Simulation summary

We ran optB86b-vdW on boron nitride in R-3m, No. 166 and found that its enthalpy of formation is -1.35 eV atom⁻¹. Measurements on BN (phase not stated) find a formation enthalpy of -254.1 kJ/mol (298 K).
We ran r²SCAN+rVV10 on thallium antimonide in Pm-3m, No. 221 and found that its enthalpy of formation is 0.19 eV atom⁻¹.
When Nb2PN in P63/mmc is calculated with r2SCAN meta-GGA, the enthalpy of formation is -0.99 eV atom⁻¹.
When LuNiBC in P4/nmm, No. 129 is calculated with r2SCAN meta-GGA, the enthalpy of formation is -0.64 eV atom⁻¹.
We ran PBE0 on K3 Nb3 O12 Rb1 Sb1 in #8 and found that its enthalpy of formation is -2.33 eV atom⁻¹.
We ran r²SCAN+rVV10 on TlCaBr$_2$Cl in Amm2, No. 38 and found that its enthalpy of formation is -1.86 eV atom⁻¹.
When KH$_3$TeO$_4$ in Pna2$_1$, No. 33 is calculated with r²SCAN+rVV10, the enthalpy of formation is -1.27 eV atom⁻¹.
We ran DFT (PBE) on SrAu$_2$Bi$_2$ in P2$_1$/m, No. 11 and found that its enthalpy of formation is -0.46 eV atom⁻¹.
We ran r²SCAN+rVV10 on InMoS$_2$ in P-6m2, No. 187 and found that its enthalpy of formation is -0.68 eV atom⁻¹.
When GeICl in Pmmn, No. 59 is calculated with rev-vdW-DF2, the enthalpy of formation is -0.59 eV atom⁻¹.
When Cs3AsO4 in Imm2 is calculated with r2SCAN meta-GGA, the enthalpy of formation is -1.83 eV atom⁻¹. Experimentally, Cs3AsO4 (phase not stated) has a formation enthalpy of -1668.5 kJ/mol (298.15 K).
When Sn$_3$Se$_2$S in P2$_1$/m, No. 11 is calculated with vdW-DF-cx, the enthalpy of formation is -0.47 eV atom⁻¹.
When CaTiGeO$_5$ in Cc, No. 9 is calculated with r2SCAN meta-GGA, the enthalpy of formation is -2.86 eV atom⁻¹.
When cesium niobate in C2/m, No. 12 is calculated with r2SCAN meta-GGA, the enthalpy of formation is -2.65 eV atom⁻¹.
When RbZr$_2$F$_9$ in Pnma, No. 62 is calculated with r2SCAN meta-GGA, the enthalpy of formation is -3.87 eV atom⁻¹.
We ran HSE06 hybrid DFT on NaIn$_2$AlF$_6$ in Fm-3m, No. 225 and found that its enthalpy of formation is -2.73 eV atom⁻¹.
We ran r2SCAN meta-GGA on LaRh$_2$Ge$_7$ in P4mm, No. 99 and found that its enthalpy of formation is -0.34 eV atom⁻¹.
We ran r2SCAN meta-GGA on K$_2$SiP$_2$ in Ibam, No. 72 and found that its enthalpy of formation is -0.62 eV atom⁻¹.
We ran r2SCAN meta-GGA on BiInS$_2$ in R-3m, No. 166 and found that its enthalpy of formation is -0.40 eV atom⁻¹.
When AcAl$_2$H in P3m1, No. 156 is calculated with r2SCAN meta-GGA, the enthalpy of formation is -0.47 eV atom⁻¹.
We ran r2SCAN meta-GGA on Cs$_4$Na$_3$Ac$_7$O$_{14}$ in R3m, No. 160 and found that its enthalpy of formation is -2.73 eV atom⁻¹.
When LuCuTe$_2$ in P3m1, No. 156 is calculated with r²SCAN+rVV10, the enthalpy of formation is -0.96 eV atom⁻¹.
When Be4IBrF6 in C2 is calculated with r2SCAN meta-GGA, the enthalpy of formation is -2.83 eV atom⁻¹.
We ran r2SCAN meta-GGA on LiYGe in P-62m, No. 189 and found that its enthalpy of formation is -0.82 eV atom⁻¹.